Simulation summary

At the HSE06 level, a Si-for-Hf substitution (Si_Hf) in o-HfO2 in Pca21 (charge -1, spin 1/2, about C1 symmetry, nucleus: O with 1 Si at 1.68 Å and 2 Hf at 2.17 to 2.22 Å, 1.68 Å from the atom with the most spin) (remark: the electron may be partly the host's own) shows an a_iso(¹⁷O) of -68.4 MHz, an axial component of the ¹⁷O hyperfine tensor, (A∥ − A_iso)/2 of -10.7 MHz, a ∫(ρ↑ − ρ↓) dV over the atom's Voronoi cell of 0.066 electrons, a s-projected spin magnetization within the atom's PAW sphere of 0.008 electrons and a Np↑ − Np↓ in the atom's PAW sphere of 0.047 electrons.
According to PBEsol on HSE06 geometries, As on Si's site next to As on Si's site in α-quartz SiO2 in P3221 (charge +1, spin 1/2, about C1 symmetry, nucleus: O with 1 Si at 1.66 Å and 1 As at 1.68 Å, 4.41 Å from the atom with the most spin) (remark: this charge is never the stable one) has an a_iso(¹⁷O) of -9.17 MHz, an axial component of the ¹⁷O hyperfine tensor, (A∥ − A_iso)/2 of -3.28 MHz, a ¹⁷O quadrupole coupling constant of -7.97 MHz and a ∫(ρ↑ − ρ↓) dV over the atom's Voronoi cell of 0.019 electrons.